DFT results

Calculations on atomic H coadsorbed with 11.9 preadsorbed O atoms per nm² on Rh(111) (surface cell area 1.01 nm²) with rev-vdW-DF2 yield a minimum bond length from adsorbed-species hydrogen to surface rhodium of 1.80 Å.